According to r²SCAN, orthorhombic Cr2YB6 (Immm, #71) (nonmagnetic calculation) has a bulk modulus of 244 GPa.
At the r²SCAN+U+rVV10 level, triclinic Co2P3O10 (P-1, #2) shows a bulk modulus of 45 GPa.
At the r²SCAN level, hexagonal Co12Hf2P7 (P-6, #174) shows a bulk modulus of 236 GPa.
According to r²SCAN, orthorhombic Ta2ZrC3 (Immm, #71) has a bulk modulus of 302 GPa.
According to r²SCAN, orthorhombic Sc2YO4 (Cmcm, #63) has a bulk modulus of 184 GPa.
According to r²SCAN, tetrataenite (NiFe) has a bulk modulus of 196 GPa.
At the r²SCAN level, monoclinic Ga4Y2Sr6O15 (P2/c, #13) shows a bulk modulus of 96 GPa.
At the r²SCAN level, cubic MgTe (F-43m, #216) shows a bulk modulus of 37 GPa.
At the r²SCAN level, monoclinic V2Ta2C3 (C2/m, #12) shows a bulk modulus of 249 GPa.
When YLiF4 (I41/a) is measured, the bulk modulus is 81 GPa. At the r²SCAN level, scheelite YLiF4 shows a bulk modulus of 87 GPa.
According to r²SCAN, monoclinic Ga4SiO8 (C2/m, #12) has a bulk modulus of 186 GPa.
At the r²SCAN level, CdAs2 (I4122) shows a bulk modulus of 44 GPa.
At the r²SCAN level, orthorhombic RhMnGe (Ima2, #46) shows a bulk modulus of 155 GPa.
According to r²SCAN+rVV10, hexagonal Rb3Te2S (P-62m, #189) has a bulk modulus of 16 GPa.
At the r²SCAN level, B2 YIr (Pm-3m) shows a bulk modulus of 137 GPa.
At the r²SCAN level, Mo2Si (I4/mcm) shows a bulk modulus of 260 GPa.
At the r²SCAN level, RhSnTe (P21/c) shows a bulk modulus of 102 GPa.
At the r²SCAN+rVV10 level, W3MoS8 (P-6m2) shows a bulk modulus of 60 GPa.
According to r²SCAN, GdAuTe2 (P3m1) has a bulk modulus of 56 GPa.
At the r²SCAN level, ZrIrBi (F-43m) shows a bulk modulus of 146 GPa.
According to r²SCAN, tetragonal CuSc2Si2 (P4/mbm, #127) has a bulk modulus of 109 GPa.
At the r²SCAN level, orthorhombic Ta2O5 (Pnma, #62) shows a bulk modulus of 118 GPa.
At the r²SCAN level, orthorhombic NiSrGe2 (Cmcm, #63) shows a bulk modulus of 77 GPa.
According to r²SCAN, tetragonal Ru2LaSi2 (I4/mmm, #139) (nonmagnetic calculation) has a bulk modulus of 126 GPa.